Computed values

* epsilon-indium(III) sulfide(0001) surface, 5.8 Å thick layer: HSE06@PBE ionization potential (IP) 6.5 eV
* orthorhombic Al<sub>3</sub>Sb<sub>2</sub>P(110) surface (Cmc2<sub>1</sub>, No. 36), 12.5 Å thick layer: HSE06 ionization potential (IP) 5.6 eV
* Hg2SSe (P3m1), (11-20) surface, 8.5 Å film: HSE06 ionization potential (IP) 6.1 eV
* tetragonal magnesium oxide(100) surface (P4<sub>2</sub>/mnm, No. 136), 13.9 Å thick layer: PBEsol+D3(BJ) ionization potential (IP) 5.6 eV [lab value: MgO (rock-salt, Fm-3m): ionisation energy = 6.7 eV ((100) face)]